compound, space group, theory, remark, result
SrLaAsTe, #160, HSE06+D3, -, calculated smallest direct gap 1.70 eV; volumetric mass density 5.65 g cm⁻³; energy above the lowest-energy combination of other phases 82 meV atom⁻¹
Cs3B11CH2, I4mm, r2SCAN+rVV10, -, total magnetic moment per atom 0.00 μB/atom
Si2TeO7, #163, r2SCAN+U, -, average volume per atom 13.7 A^3/atom
CsHf3Sn2Bi3, #191, HSE06 hybrid DFT, -, calculated VBM–CBM gap 0.00 eV
Ir2As2TeSe, #4, r2SCAN+rVV10, -, total magnetic moment per atom 0.00 μB/atom
Zr5TaC6, #12, r2SCAN meta-GGA, -, bulk modulus 248 GPa
BaSrGe3, Cmcm, r2SCAN meta-GGA, -, modulus of elasticity in shear 20 GPa; modulus of elasticity in tension 51 GPa
GeSiS3, #14, the Wannier-Mott model (on r2SCAN's masses and permittivity), by the Wannier-Mott model, calculated E_b of the optical-gap exciton 0.15 eV
SnSi2S5, #92, r2SCAN+rVV10, -, surface energy weighted by Wulff facet area fractions 0.29 J/m2; area fraction of the dominant facet family in the Wulff shape 90 %; Wulff shape flatness 1.19; elongation of the equilibrium crystal habit 1; formation energy E_f of 5 nm NPs -0.622 eV atom⁻¹
AcNi2As2, #62, r2SCAN meta-GGA, -, average volume per atom 18.8 A^3/atom
Ba2HfSnO6, #225, HSE06 hybrid DFT, -, n-type Fermi surface complexity factor N_v*K* from HSE06 1; smallest principal electron effective mass (HSE06) 0.37 mₑ; HSE06 electron effective mass along the heaviest direction 0.37 mₑ; smallest HSE06-calculated vertical energy difference between the electron band and the next band near the CB edge 0.50 eV; assured electron Fermi-surface complexity factor N_v*K* at the HSE06 level 1; assured electron density-of-states effective mass (HSE06) 0.36 mₑ
tungsten diboride, #166, DFT (PBEsol), -, total magnetic moment per atom 0.00 μB/atom
LaScW2N6, C2/c, HSE06 hybrid DFT, -, total magnetic moment per atom 0.00 μB/atom
LaSc(BO3)2, P21, r2SCAN meta-GGA, -, energy above the lowest-energy combination of other phases 37 meV atom⁻¹
pyrochlore Mn2Sc2O7, -, r2SCAN meta-GGA, -, total magnetic moment per atom 0.55 μB/atom
La3CSb(110) surface, #221, r2SCAN+rVV10, -, electron work function 2.47 eV